Computed values

Formula, Functional, Remark, Result
Cr/Cd2SeTe (110) stack, r²SCAN with HSE06 band edges, this method failed a lab check: a barrier's change between two contacts on one III–V crystal; this method failed a lab check: a barrier's change between two nitrides or other such compounds on Si or Ge, electron barrier -0.40 eV; hole barrier 1.50 eV
Ba2ZnBi2 (010) [Ibam] on top of In2O3 (100) [Ia-3], r²SCAN+rVV10, -, shortest distance across 2.19 Å
LaZn/ZnO (0001) stack, r2SCAN, -, interface energy -2.93 J/m²
ScGa on AlGaN2(000-1), r²SCAN with HSE06 band edges, this method failed its lab check, electron barrier 1.87 eV; hole barrier 2.32 eV
amorphous Si0.9Al0.1O1.67N0.19 on InP, r²SCAN with hybrid band edges, a learned potential made the glass; this method failed its lab check, electron barrier 4.374 eV; hole barrier 2.39 eV
SrO (100) [Fm-3m] on top of MoTe2 (0001) [P6_3/mmc], r²SCAN+rVV10, -, work of separation 0.38 J/m²; shortest distance across 3.48 Å; interface dipole -0.54 eV
NiAs2/3C-SiC (001) stack, r2SCAN, -, interface energy 1.57 J/m²
FeRh (100) [Pm-3m]/Si (100) [Fd-3m] interface, r²SCAN+rVV10 with HSE06 band edges, this method failed a lab check: a barrier's change between two metals on one substrate, electron barrier 0.74 eV; hole barrier 0.37 eV
Fm-3m Co(111) on Pnma SrZnO2(001), r²SCAN+rVV10, this method failed a lab check: work of separation, work of separation 1.70 J/m²
GdSb (100) [Fm-3m] on top of HfN (100) [Fm-3m], r²SCAN+rVV10, -, work of separation 1.57 J/m²; shortest distance across 2.67 Å; contact potential 1.93 eV
SrN2O6 (110) [Pa-3]/CdZnTe2 (100) [P-4m2] [zincblende (110)] interface, r²SCAN+rVV10 with HSE06 band edges, -, valence offset (film less substrate) -3.92 eV; conduction offset (film less substrate) 0.33 eV
InAs (111)A [F-43m] on top of NiTiO3 (0001) [R-3], r²SCAN+rVV10, -, work of separation 1.08 J/m²; shortest distance across 2.27 Å; interface dipole -0.07 eV